First-principles data

Q: What does r2SCAN+U give for FeMnY$_{2}$O$_{6}$ [P2$_{1}$/c, no. 14]?
A: The maximum atomic magnetic moment μ$_{max}$ is 3.89 μ_B, the saturation magnetization is 0.00 T and the FM stabilisation energy against the most favourable competing order is -80 meV per magnetic atom.